First-principles data

Calculations on KNa2P (Pmmn) with PBEsol yield a Debye temperature from elastic constants of 271.2 K.
Calculations on Sr4Cu4Si7Ge (Cm) with PET-MAD-S 1.6 (machine-learned potential) yield a Debye temperature from elastic constants of 400.9 K.
Calculations on SrPbAl2O6 (Fm-3m) with r²SCAN yield a Debye temperature from elastic constants of 522.6 K.
With PBEsol, we obtain for LaO3 (Cmcm) a Debye temperature from elastic constants of 344.6 K.
Calculations on Cs2NH5 (Cm) with PBEsol yield a Debye temperature from elastic constants of 140.6 K.
With PBEsol, we obtain for K2AuAgO4 (Amm2) a Debye temperature from elastic constants of 221.6 K.
Calculations on SrAg2InGa (Imm2) with PBEsol yield a Debye temperature from elastic constants of 186.6 K.
Calculations on TaNbCoSi2 (Imm2) with PET-OMat-S (machine-learned potential) yield a Debye temperature from elastic constants of 510.1 K.